TiZrTaSe6 (R3), sheet, 2 layers; HSE06+D3(BJ); density of states within about 0.2 eV of the Fermi energy 0.353 states/eV per atom